Computed values

compound; space group; functional; remark; result
Sb3 Si3 Ti10; P-62m; r2SCAN; -; "Ti–Ti nearest-neighbor distance 2.49 Å; minimum Ti–Si interatomic distance 2.61 Å; minimum Ti–Sb interatomic distance 2.69 Å"
Hf5 Mn4 Zn1; P4/mmm; r2SCAN; -; "Hf 5d orbital occupancy per atom 3.3; Hf 5d-band center vs. EF (occupied states) -2.02 eV; Mn 3d orbital occupancy per atom 5.8; Mn 3d-band center vs. EF (occupied states) -1.90 eV; Zn 3d orbital occupancy per atom 9.9; Zn 3d-band center vs. EF (occupied states) -7.29 eV"
K10O3I4; I4/mmm; r²SCAN+rVV10; -; "Bader partial charge averaged over K sites 0.79 e; Bader partial charge averaged over O sites -1.52 e; Bader partial charge averaged over I sites -0.82 e"
AcZn2AlSi; Imm2; r2SCAN; -; "unscreened Drude plasma frequency ħω_p 3.45 eV; minimum unscreened ħω_p over polarizations 2.41 eV; lowest plasmon frequency 13.56 eV; fraction of incident sunlight absorbed by an opaque specimen 40 %; daylight transmittance of a 10 nm film 18 %; width of the hyperbolic region 0.00 eV"
Bi1 O6 Sb1 Te1; P-31c; r2SCAN; -; "ab-plane effective electron mass 0.42 m0; me* along c 0.88 m0"
Ti2Cr4Si5; Ibam; r2SCAN; -; "mean atoms-in-molecules (AIM) basin volume for Ti 9.8 Å^3; mean atoms-in-molecules (AIM) basin volume for Cr 10.8 Å^3; mean atoms-in-molecules (AIM) basin volume for Si 15.4 Å^3"
AgSbS2; P21/m; r²SCAN+rVV10; -; "minimum Ag–S interatomic distance 2.40 Å; minimum Sb–S interatomic distance 2.45 Å"
Np1 S4 Sr2; Pbam; r²SCAN+rVV10 shifted to the HSE06 gap; -; "theoretical excess of the optical onset over the energy gap 0.15 eV; lowest photon energy with direct absorption coefficient α_dir ≥ 10 μm⁻¹ 3.09 eV; direct absorption coefficient at 589 nm 0.00 per μm; ideal solar cell efficiency for a 0.5 μm thick absorber with direct absorption only 8.9 %"
As5 S1 Sc6; C2/m; r2SCAN; -; "intensity reflection coefficient at 450 nm 39 %; intensity reflection coefficient at 550 nm 40 %; intensity reflection coefficient at 633 nm 39 %; intensity reflection coefficient at 650 nm 38 %"
Ag1 Ca5 Pt4; P4/mmm; r2SCAN; metallic, and in good metals electrons carry most of the heat; "bulk/shear modulus ratio 2.14; compressional wave velocity 3.61 km/s; shear sound velocity 1.94 km/s; average sound velocity 2.17 km/s; Debye temperature TD 231 K; lower limit of lattice thermal conductivity 0.54 W/mK"
Tl2TcBr5Cl; I4mm; HSE06; -; theoretical band gap 2.5 eV
Mg1 O6 Rh1 Sr2; I4/m; r2SCAN; -; calculated density 5.45 g/cm3
Bi2CmTiNbO9; P21; r2SCAN; -; "O 2p orbital occupancy per atom 4.9; DOS-weighted average of E − E_VBM over occupied O 2p states -2.85 eV"
La2Mn2Ni15; R-3m; r2SCAN; -; "μ_La -0.10 μB; μ_Mn 3.68 μB"
FeScTeO6; P42nm; r²SCAN+U; -; size of the spin moment per iron atom with spin-orbit interaction included 4.05 μB
As2 Au3 Ca8; Cmmm; r2SCAN; -; atomic volume 28 A^3/atom